According to HSE06 + Boltzmann transport with a constant relaxation time, orthorhombic Cu3Ga8Lu3 in Immm, no. 71 (r2SCAN structure, axes a < b < c) (remark: the same calculation in r2SCAN missed its lab check on Hall coefficients for a constant mean free path; the mean Hall coefficient's sign depends on the scattering that is assumed) has an ordinary weak-field Hall coefficient at 295 K (negative if electron-like) (field along a) of 1.81 ×10⁻¹⁰ m³/C, an ordinary weak-field Hall coefficient at 295 K (negative if electron-like) (field along b) of -1.93 ×10⁻¹⁰ m³/C, an ordinary weak-field Hall coefficient at 295 K (negative if electron-like) (field along c) of 11.0 ×10⁻¹⁰ m³/C and an ordinary weak-field Hall coefficient at 295 K (negative if electron-like) (averaged over directions) of 3.64 ×10⁻¹⁰ m³/C.
At the LAK + Boltzmann transport with a constant mean free path level, Nb7P4 in C2/m (r2SCAN structure, axes b < c < a) (remark: the same calculation in r2SCAN missed its lab check) shows an ordinary weak-field Hall coefficient at 295 K (negative if electron-like) (averaged over directions) of -2.54 ×10⁻¹⁰ m³/C.
At the LAK + Boltzmann transport with a constant relaxation time level, hexagonal B5Cu3Pt9 in P-62m, no. 189 (r2SCAN structure) (remark: the same calculation in r2SCAN missed its lab check on Hall coefficients for a constant mean free path; the mean Hall coefficient's sign depends on the scattering that is assumed; so anisotropic that a polycrystal's value can lie far from the mean) shows an ordinary weak-field Hall coefficient at 295 K (negative if electron-like) (field along a) of -0.328 ×10⁻¹⁰ m³/C, an ordinary weak-field Hall coefficient at 295 K (negative if electron-like) (field along c) of 3.52 ×10⁻¹⁰ m³/C and an ordinary weak-field Hall coefficient at 295 K (negative if electron-like) (averaged over directions) of 0.954 ×10⁻¹⁰ m³/C.
According to PBEsol + Boltzmann transport with a constant mean free path, hexagonal CaLiSn in P-6m2, no. 187 (r2SCAN structure) (remark: the same calculation in r2SCAN missed its lab check) has an ordinary weak-field Hall coefficient at 295 K (negative if electron-like) (field along a) of 15.2 ×10⁻¹⁰ m³/C, an ordinary weak-field Hall coefficient at 295 K (negative if electron-like) (field along c) of 14.9 ×10⁻¹⁰ m³/C and an ordinary weak-field Hall coefficient at 295 K (negative if electron-like) (averaged over directions) of 15.1 ×10⁻¹⁰ m³/C.